Simulation summary

According to r2SCAN+rVV10, V3O6(AsO4) in P-4m2 has a mass density of 3.73 g/cm3, an E_hull (compound itself excluded from the hull) of 22 meV per atom and a cohesive energy of 5.50 eV/atom.
At the r2SCAN level, Li7Nb9O18 in Cm, No. 8 (without spin polarization) shows a mass density of 5.55 g/cm3, a cohesive energy of 6.12 eV/atom and a Fermi-level density of states of 0.123 per eV per atom.
At the r2SCAN level, Al2SnF8 in P2/c, No. 13 shows a mass density of 3.72 g/cm3, an E_hull (compound itself excluded from the hull) of 21 meV per atom and a cohesive energy of 5.04 eV/atom.
At the PBEsol level, Tc3H in P63/mmc, No. 194 shows a mass density of 11.16 g/cm3, an E_hull (compound itself excluded from the hull) of 18 meV per atom and a Fermi-level density of states of 0.66 per eV per atom.
According to r2SCAN+D4, Yb(OH)2 in P-3m1, No. 164 has a mass density of 6.20 g/cm3 and an E_hull (compound itself excluded from the hull) of 145 meV per atom.
At the r2SCAN level, KLa4SiTe4 in R-3m, No. 166 shows a mass density of 5.31 g/cm3, an E_hull (compound itself excluded from the hull) of 31 meV per atom, a cohesive energy of 4.66 eV/atom and a Fermi-level density of states of 0.26 per eV per atom.
According to r2SCAN, Al3TaW3N8 in P63/mmc has a mass density of 10.68 g/cm3, an E_hull (compound itself excluded from the hull) of 113 meV per atom and a cohesive energy of 6.39 eV/atom.
According to r2SCAN+rVV10, Zr3Ti3W4Se6S14 in P3 has a mass density of 5.35 g/cm3, an E_hull (compound itself excluded from the hull) of 16 meV per atom and a cohesive energy of 5.47 eV/atom.
According to r2SCAN+rVV10, CsRbK2HfO4 in Ima2, No. 46 has a mass density of 4.36 g/cm3, an E_hull (compound itself excluded from the hull) of 65 meV per atom and a cohesive energy of 4.62 eV/atom.
According to r2SCAN+D4, LuI2 in P-3m1, No. 164 has a mass density of 6.86 g/cm3, an E_hull (compound itself excluded from the hull) of 154 meV per atom and a Fermi-level density of states of 0.51 per eV per atom.
At the r2SCAN level, Ti3Ir2SnO in Fd-3m, No. 227 shows a mass density of 10.75 g/cm3, an E_hull (compound itself excluded from the hull) of 79 meV per atom, a cohesive energy of 6.22 eV/atom and a Fermi-level density of states of 0.29 per eV per atom.
At the r2SCAN level, Zr3Ge2O10 in I41/a shows a mass density of 5.97 g/cm3, an E_hull (compound itself excluded from the hull) of 35 meV per atom and a cohesive energy of 6.50 eV/atom.
According to r2SCAN, InSbO4 (indium antimonate) in P4/m, No. 83 has a mass density of 5.40 g/cm3, an E_hull (compound itself excluded from the hull) of 111 meV per atom and a cohesive energy of 4.30 eV/atom. Experimentally, InSbO4 (monoclinic) has a density of 6.89 g/cm³.
According to r2SCAN, MgIrB in P6222, No. 180 has a mass density of 9.99 g/cm3, an E_hull (compound itself excluded from the hull) of -1 meV per atom, a cohesive energy of 5.50 eV/atom and a Fermi-level density of states of 0.24 per eV per atom.
At the r2SCAN level, Ca3Pd15Bi2 in P63/mmc shows a mass density of 10.29 g/cm3, an E_hull (compound itself excluded from the hull) of 48 meV per atom, a cohesive energy of 4.02 eV/atom and a Fermi-level density of states of 0.35 per eV per atom.
According to r2SCAN, Zr5Ge3Te in Aea2, No. 41 has a mass density of 7.20 g/cm3, an E_hull (compound itself excluded from the hull) of 35 meV per atom, a cohesive energy of 5.61 eV/atom and a Fermi-level density of states of 0.33 per eV per atom.
According to r2SCAN+rVV10, SnH6C2P2O6 in P63, No. 173 has a mass density of 2.44 g/cm3, an E_hull (compound itself excluded from the hull) of -6 meV per atom and a cohesive energy of 4.63 eV/atom.
At the r2SCAN level, Sn3NbOF11 in P1, No. 1 shows a mass density of 4.34 g/cm3, an E_hull (compound itself excluded from the hull) of 30 meV per atom and a cohesive energy of 4.55 eV/atom.
According to r2SCAN+rVV10, LiSr2CuAs2 in P-6m2, No. 187 has a mass density of 4.85 g/cm3, an E_hull (compound itself excluded from the hull) of 16 meV per atom and a cohesive energy of 3.69 eV/atom.
At the r2SCAN+rVV10 level, ZnIn2TiO6 in R3, No. 146 shows a mass density of 6.39 g/cm3, an E_hull (compound itself excluded from the hull) of 58 meV per atom and a cohesive energy of 5.15 eV/atom.
According to r2SCAN, Co3Sn4 in C2/m, No. 12 has a mass density of 8.61 g/cm3, an E_hull (compound itself excluded from the hull) of 73 meV per atom, a cohesive energy of 3.78 eV/atom and a Fermi-level density of states of 0.48 per eV per atom.
At the r2SCAN level, wurtzite BAs in P63mc shows a mass density of 5.20 g/cm3, an E_hull (compound itself excluded from the hull) of 30 meV per atom and a cohesive energy of 4.62 eV/atom. In the lab, BAs (zincblende, F-43m) shows a density of 5.22 g/cm³ (300 K).
At the r2SCAN level, CaTi2Ta4N10 in Cm, No. 8 shows a mass density of 8.08 g/cm3 and a cohesive energy of 6.75 eV/atom.
According to r2SCAN, RbHf4Zr2TiN8 in R-3m has a mass density of 9.50 g/cm3, an E_hull (compound itself excluded from the hull) of 54 meV per atom, a cohesive energy of 6.79 eV/atom and a Fermi-level density of states of 0.24 per eV per atom.